Simulation summary

vdW-DF2 gives a sheet of NbVS5 (space group P21/m) (2 layers) an electron work function of 5.19 eV.